a-GaZnO (Ga:Zn = 1:2), Zn atom (neighbours O at 1.87, 1.88 and 1.99 Å; nearest metal Zn at 2.84 Å; 2.83 Å from the defect) at an O vacancy (charge +2; the missing O was bonded to 2 Ga and 1 Zn; nearest metals Zn at 2.8 Å, Ga at 2.9 Å, Ga at 3.0 Å, Zn at 3.0 Å and Ga at 3.3 Å)
functional: r2SCAN ΔSCF
remark: not checked against measurements; a learned potential made the glass; includes a lasting rearrangement of the glass; without the cell's charged background, about 0.2 eV higher per unit of positive charge
core-level Zn 2p binding-energy shift (relative to its element's mean in the defect-free film): 0.74 eV